Calculated properties

amorphous multicomponent oxide with In, Ga and Zn cations in a mole ratio of 5:1:6, In atom (bonded to 6 O; 3.77 Å from the defect) at an O vacancy (charge 0; the missing O was bonded to 1 In and 3 Zn; nearest metals In at 1.8 Å, Zn at 1.9 Å, Zn at 2.1 Å, Zn at 2.7 Å and Zn at 3.7 Å) / HSE06 on r²SCAN geometries (remark: such values missed their lab check, which had only other elements; a learned potential made the glass) / QCC C_Q for In-115 -214 MHz
amorphous In-Ga-O with In:Ga = 2:1, In atom (bonded to 6 O; 3.63 Å from the defect) at an O vacancy (charge +2; the missing O was bonded to 2 In and 1 Ga; nearest metals Ga at 1.9 Å, In at 2.5 Å, In at 2.8 Å, In at 3.2 Å and In at 3.6 Å) / r2SCAN (remark: such values missed their lab check, which had only other elements; a learned potential made the glass; includes a lasting rearrangement of the glass) / QCC C_Q for In-115 188 MHz / η (EFG) 0.57